Computed values

1. GeSiO4 (space group Cc): AM05 (remark: doubtful: it includes the strain energy of another functional's geometry) total energy with respect to the Cm configuration with 75% unlike-atom pairs -3.381 meV/atom